regular Si-O bond near the SiO2/Si(001) interface, 0.7 Å into the amorphous SiO2 from interface 1, total charge 0, reaction: Si-O + NH3 → Si-NH2 + H-O
functional: HISS + transition-state theory with a kT/h prefactor
remark: one path at one site in one model; the bonds that change differ from those named; not checked against measurements
log10 of the zero-point-corrected forward rate per second (at 125 °C): -18.5
log10 of the zero-point-corrected forward rate per second (at 400 °C): -5.4
log10 of the zero-point-corrected reverse rate per second (at 125 °C): 4.6
log10 of the zero-point-corrected reverse rate per second (at 400 °C): 8.2

a Si dangling bond (backed by two C and one O) near the interface of SiO2 on 3C-SiC(001), 0.8 Å into the 3C-SiC from interface 1, total charge +1, reaction: Si-H + H on an anion → bare Si + H2
functional: r2SCAN + transition-state theory with a kT/h prefactor
remark: one path at one site in one model; a higher saddle may be missing; the same calculation in HSE06 missed its lab check
log10 of the zero-point-corrected forward rate per second (at 125 °C): 0.1
log10 of the zero-point-corrected forward rate per second (at 400 °C): 5.6
log10 of the zero-point-corrected reverse rate per second (at 125 °C): -1.9
log10 of the zero-point-corrected reverse rate per second (at 400 °C): 4.4